Simulation summary

orthorhombic K₂CuVSe₄ (Fddd) by r2SCAN+rVV10 → average partial charge on potassium by Bader partitioning 0.83 e, average partial charge on copper by Bader partitioning 0.38 e, average partial charge on vanadium by Bader partitioning 1.40 e, average partial charge on selenium by Bader partitioning -0.86 e